CdHgSeTe (space group #156), (11-20) surface, slab thickness = 9.1 Å by DFT-r2SCAN => ionization energy 5.69 eV
Cu6Zn (space group #12), (100) surface, slab thickness = 10.3 Å by DFT-PBEsol => calculated band gap 0.00 eV
ZrSnGe4Si2O16 (space group Cm) by TASK => mean electron effective mass 0.39 m_e
tetragonal WSi2, (001) surface, slab thickness = 3.9 Å by DFT-PBEsol => work function 4.52 eV; vs experimental value: WSi2 (I4/mmm): work function = 4.7 eV (approximate mid-value of reported values)
NaLiHg (space group P-6m2) by TPSS => density of states within about 0.4 eV of the Fermi level 0.459 states/eV per atom
PtCoO2 (space group #166) by MACE-MPA-0 (machine-learned potential) => volume 10.9 Å³/atom
IrCoGeSi (space group #4), neutral Si vacancy (V_Si), 32-atom cell, μi = μi(pure element) by MACE-MPA-0 (machine-learned potential) => formation energy 1.36 eV
FePd (space group #166), Co substituting for Fe (Co_Fe), 1/16 substitution by DFT-PBE => density of states within about 0.4 eV of the Fermi level 0.976 states/eV per atom, spin polarisation near the Fermi level -65.05 %, net spin moment of the cell 49.76 μB, largest spin moment on one atom 2.931 μB
In2O3 (space group #152), (0001) surface, slab thickness = 9.8 Å by AM05 => ionization energy 6.72 eV; vs experimental value: In2O3 (Ia-3): ionisation energy = 8.15 eV
RuRhAl2 (space group #123) by PET-OMAD-S (machine-learned potential) => formation energy -0.90 eV/atom
Al5As3Sb2 (space group #8) by PET-MAD-S 1.6 (machine-learned potential) => bulk modulus 60 GPa
ZrTi4N5 (space group #87), (001) surface, slab thickness = 4.3 Å by DFT-PBE => work function 2.53 eV